DFT results

With r2SCAN+rVV10, we obtain for the (210) surface plane of magnesium cadmium telluride (MgCd7Te8) in F-43m a surface energy per unit area of 0.58 J/m2.
Calculations on the (105) surface of Y3As2Se in Immm with r²SCAN yield a surface energy per unit area of 0.88 J/m2.
With r²SCAN, we obtain for the (11-20) surface plane of magnesium cadmium selenide (Mg4CdSe5) in P3m1 a surface energy per unit area of 0.47 J/m2.
Calculations on hexagonal BaTiS3(30-31) surface in P63/mmc with r2SCAN+rVV10 yield a surface energy per unit area of 0.53 J/m2.
With r²SCAN, we obtain for intermetallic Y2Zn15Ga2(11-20) surface in R-3m a surface energy per unit area of 1.07 J/m2.
Calculations on Mg4Te3S(122) surface in Pmm2 with r2SCAN+rVV10 yield a surface energy per unit area of 0.50 J/m2.
Calculations on intermetallic Ag7Al3(100) surface in Amm2 with r²SCAN yield a surface energy per unit area of 1.00 J/m2.
With r²SCAN, we obtain for the (011) surface plane of manganese iron silicide (Mn5Fe5Si6) in Amm2 a surface energy per unit area of 2.04 J/m2.
With LDA, we obtain for intermetallic Mo5Cr11(10-1) surface in Pm (non-spin-polarized) a surface energy per unit area of 3.30 J/m2.
Calculations on the (101) surface plane of lithium nickel titanium oxide (Li4Ni3Ti5O16) in P2/m with r2SCAN+U yield a surface energy per unit area of 1.08 J/m2.
With r2SCAN+U, we obtain for the (110) surface of TiV2O4 in Fd-3m a surface energy per unit area of 1.81 J/m2.
With r²SCAN, we obtain for chalcopyrite BeGeAs2(114) surface (remark: may be polar) a surface energy per unit area of 1.03 J/m2.